Computed values

zinc-blende GeSi, Ru in an interstitial position
functional: HSE06
remark: a lower state may be missing; less sure for a partly filled d or f shell; a charge may not be stable; this method missed its lab check
donor level (+1/0) above Ev: 0.01 eV
donor level (+1/0) below Ec: 1.08 eV